α-quartz SiO₂ (space group #154), defect pair of a carbon dopant on an oxygen site and interstitial copper, charge 0, spin 1/2, about C1 symmetry, nucleus: C with 2 Si at 1.76 Å and 1 Cu at 1.82 Å, part of the defect and with the most spin by HSE -> carbon-13 contact hyperfine coupling 68.6 MHz, ¹³C anisotropic hyperfine parameter b (A∥ = a + 2b) 59.8 MHz, spin density integrated over the atom's Voronoi cell 0.715 electrons, integrated s spin density inside the atomic PAW sphere 0.021 electrons, PAW-sphere p spin population of the atom 0.333 electrons